DFT results

Task: estimate the hybrid DFT (HSE06) result for wurtzite GaN containing 2.08 at.% boron relative to total cations (stress-free, Ga47BN48 SQS supercell, one configuration) (remark: the same calculation in r2SCAN+rVV10 missed its lab check).
Answer: ε∞ (E ⊥ c) 5.09 and ε∞ (E ∥ c) 5.23

Q: What does DFT (r2SCAN) give for wurtzite-structure AlN containing 8.33 at.% indium and 8.33 at.% lanthanum relative to total cations (stress-free, Al40In4La4N48 SQS supercell, one configuration) (remark: the same calculation in r2SCAN+rVV10 missed its lab check)?
A: The ε∞ (E ⊥ c) is 4.88 and the ε∞ (E ∥ c) is 5.00.

Q: What does DFT (LDA) give for wurtzite AlN containing 8.33 at.% scandium relative to total cations ((0001) film, +3% biaxial strain, one Al44Sc4N48 SQS) (remark: the same calculation in r2SCAN+rVV10 missed its lab check)?
A: The ε∞ (E ⊥ c) is 4.76 and the ε∞ (E ∥ c) is 4.99.

Task: estimate the DFT (r2SCAN) result for wurtzite GaN with substitutional Be on 6.25% of cations, charge-compensated by N vacancies on 2.08% of the N sublattice (stress-free, Ga45Be3N47 SQS supercell, one configuration) (remark: the same calculation in r2SCAN+rVV10 missed its lab check).
Answer: ε∞ (E ⊥ c) 5.41 and ε∞ (E ∥ c) 5.63

Task: estimate the hybrid DFT (HSE06) result for w-AlN:(Ca,O) with Ca substituting 4.17% of cations and O substituting 4.17% of anions (stress-free, Al46Ca2N46O2 SQS supercell, one configuration) (remark: the same calculation in r2SCAN+rVV10 missed its lab check).
Answer: ε∞ (E ⊥ c) 4.13 and ε∞ (E ∥ c) 4.30

Q: What does DFT (PBEsol) give for wurtzite Al0.75Sc0.25N with substitutional Ca on 6.25% of cations, charge-compensated by N vacancies on 2.08% of the N sublattice (stress-free, Al33Sc12Ca3N47 SQS supercell, one configuration) (remark: the same calculation in r2SCAN+rVV10 missed its lab check)?
A: The ε∞ (E ⊥ c) is 5.37 and the ε∞ (E ∥ c) is 5.68.

Q: What does DFT (LDA) give for wurtzite GaN containing 41.7 at.% indium relative to total cations (stress-free, Ga28In20N48 SQS supercell, one configuration) (remark: the same calculation in r2SCAN+rVV10 missed its lab check)?
A: The ε∞ (E ⊥ c) is 6.86 and the ε∞ (E ∥ c) is 7.08.

Task: estimate the DFT (LDA) result for wurtzite GaN containing 33.3 at.% gadolinium relative to total cations ((0001) film, -2% biaxial strain, one Ga32Gd16N48 SQS) (remark: the same calculation in r2SCAN+rVV10 missed its lab check).
Answer: ε∞ (E ⊥ c) 6.73 and ε∞ (E ∥ c) 6.79

Task: estimate the DFT (LDA) result for wurtzite-structure GaN containing 4.17 at.% beryllium and 4.17 at.% titanium relative to total cations (stress-free, Ga44Be2Ti2N48 SQS supercell, one configuration) (remark: the same calculation in r2SCAN+rVV10 missed its lab check).
Answer: ε∞ (E ⊥ c) 5.79 and ε∞ (E ∥ c) 6.00

Q: What does hybrid DFT (HSE06) give for hexagonal wurtzite ZnO with 4.17% anion-site Se doping (no external stress, supercell composition Zn48O46Se2) (remark: the same calculation in r2SCAN+rVV10 missed its lab check)?
A: The ε∞ (E ⊥ c) is 3.89 and the ε∞ (E ∥ c) is 4.00.

Task: estimate the r2SCAN+rVV10 result for wurtzite-structure AlN containing 8.33 at.% magnesium and 8.33 at.% silicon relative to total cations (stress-free, Al40Mg4Si4N48 SQS supercell, one configuration) (remark: this method missed its lab check).
Answer: ε∞ (E ⊥ c) 4.22 and ε∞ (E ∥ c) 4.42

Task: estimate the DFT (LDA) result for B4-type GaN with 33.3% of its cation sites occupied by Sc, columnar dopant ordering along the c axis (no external stress, supercell composition Ga32Sc16N48) (remark: the same calculation in r2SCAN+rVV10 missed its lab check).
Answer: ε∞ (E ⊥ c) 6.18 and ε∞ (E ∥ c) 6.27

Q: What does DFT (LDA) give for wurtzite Al0.83Sc0.17N containing 8.33 at.% lutetium relative to total cations (stress-free, Al36Sc8Lu4N48 SQS supercell, one configuration) (remark: the same calculation in r2SCAN+rVV10 missed its lab check)?
A: The ε∞ (E ⊥ c) is 5.17 and the ε∞ (E ∥ c) is 5.43.

Task: estimate the DFT (LDA) result for wurtzite AlN containing 16.7 at.% boron relative to total cations ((0001) film, +2% biaxial strain, one Al40B8N48 SQS) (remark: the same calculation in r2SCAN+rVV10 missed its lab check).
Answer: ε∞ (E ⊥ c) 4.66 and ε∞ (E ∥ c) 4.80

Q: What does hybrid DFT (HSE06) give for wurtzite-structure AlN containing 8.33 at.% calcium and 4.17 at.% tantalum relative to total cations (stress-free, Al42Ca4Ta2N48 SQS supercell, one configuration) (remark: the same calculation in r2SCAN+rVV10 missed its lab check)?
A: The ε∞ (E ⊥ c) is 4.37 and the ε∞ (E ∥ c) is 4.56.

Q: What does DFT (PBEsol) give for wurtzite AlN containing 16.7 at.% scandium relative to total cations (stress-free, Al40Sc8N48 SQS supercell, one configuration) (remark: the same calculation in r2SCAN+rVV10 missed its lab check)?
A: The ε∞ (E ⊥ c) is 4.98 and the ε∞ (E ∥ c) is 5.25.

Q: What does DFT (PBEsol) give for wurtzite AlN with Ga on 8.33% of the cation sites and Lu on 8.33% of the cation sites (stress-free, one quasi-random Al40Ga4Lu4N48 cell) (remark: the same calculation in r2SCAN+rVV10 missed its lab check)?
A: The ε∞ (E ⊥ c) is 4.92 and the ε∞ (E ∥ c) is 5.11.

Task: estimate the DFT (PBEsol) result for wurtzite AlN with In on 16.7% of the cation sites, with the dopants confined to every second basal plane (stress-free, Al40In8N48 cell) (remark: the same calculation in r2SCAN+rVV10 missed its lab check).
Answer: ε∞ (E ⊥ c) 4.98 and ε∞ (E ∥ c) 5.24

Q: What does hybrid DFT (HSE06) give for wurtzite ZnO containing 8.33 at.% cadmium relative to total cations (stress-free, Zn44Cd4O48 SQS supercell, one configuration) (remark: the same calculation in r2SCAN+rVV10 missed its lab check)?
A: The ε∞ (E ⊥ c) is 3.81 and the ε∞ (E ∥ c) is 3.86.

Task: estimate the hybrid DFT (HSE06) result for wurtzite AlN containing 4.17 at.% chromium relative to total cations (stress-free, Al46Cr2N48 SQS supercell, one configuration) (remark: the same calculation in r2SCAN+rVV10 missed its lab check).
Answer: ε∞ (E ⊥ c) 4.28 and ε∞ (E ∥ c) 4.48

Q: What does DFT (LDA) give for wurtzite GaN containing 33.3 at.% lutetium relative to total cations ((0001) film, +1% biaxial strain, one Ga32Lu16N48 SQS) (remark: the same calculation in r2SCAN+rVV10 missed its lab check)?
A: The ε∞ (E ⊥ c) is 6.28 and the ε∞ (E ∥ c) is 6.43.

Task: estimate the r2SCAN+rVV10 result for wurtzite-type Al0.83Sc0.17N with charge-balanced vacancy concentrations of 2.08% on the cation sublattice and 2.08% on the N sublattice (stress-free, Al39Sc8N47 SQS supercell, one configuration) (remark: this method missed its lab check).
Answer: ε∞ (E ⊥ c) 4.69 and ε∞ (E ∥ c) 4.89

Task: estimate the DFT (r2SCAN) result for wurtzite GaN containing 8.33 at.% gadolinium relative to total cations ((0001) film, -3% biaxial strain, one Ga44Gd4N48 SQS) (remark: the same calculation in r2SCAN+rVV10 missed its lab check).
Answer: ε∞ (E ⊥ c) 5.47 and ε∞ (E ∥ c) 5.84

Task: estimate the DFT (PBEsol) result for wurtzite AlN containing 33.3 at.% yttrium relative to total cations ((0001) film, 0% biaxial strain, one Al32Y16N48 SQS) (remark: the same calculation in r2SCAN+rVV10 missed its lab check).
Answer: ε∞ (E ⊥ c) 5.67 and ε∞ (E ∥ c) 5.78